Simulation summary

* V_O + N near the interface of a-SiO2 on a-InGaZnO4 (model 2), 6.6 Å deep in a-InGaZnO4, measured from interface 1: TASK (remark: one site in one model; the glass itself may hold the carrier; includes a wider rearrangement of the stack; an unsure charge correction; the same calculation in HSE06 missed its lab check) defect level (+4/-1) above EV of a-InGaZnO4 0.70 eV
* substitutional Fe on an Ga site near the amorphous Al2O3/amorphous InGaZnO4 interface, 2.3 Å deep in a-InGaZnO4, measured from interface 1: HSE06 (remark: one site in one model; this method missed its lab check) defect level (+1/0) above EV of a-InGaZnO4 1.23 eV
* oxygen interstitial close to the amorphous HfO2/amorphous InGaZnO4 interface, 1.8 Å into the amorphous HfO2 from interface 1, bonded to 3 Hf at charge +2, bonded to 1 Ga + 2 Hf + 1 In at charge -2: TASK (remark: one site in one model; a metastable level in HSE06; the defect moves or rebonds away from this site; not converged with the cell's size; the same calculation in HSE06 missed its lab check) defect level (+2/+1) above EV of a-InGaZnO4 1.04 eV